Simulation summary

According to ωB97X-D3(BJ), the reactant complex of the gas-phase abstraction W((CH3)3CN)2(N(CH3)2)2 + CH3 → W(CH3C(CH2)(CH3)N)((CH3)3CN)(N(CH3)2)2 + CH4 (doublet) has an entropy at 298 K and 1 bar relative to the separated reactants of -111.2 J/(mol K), a total Hirshfeld charge on the first reactant's atoms of 0.00 e and a net spin population on the first reactant's atoms of 0.04.